First-principles data

Zn4TeO7 (F-43m, No. 216) by HSE06 -> calculated electronic band gap 1.62 eV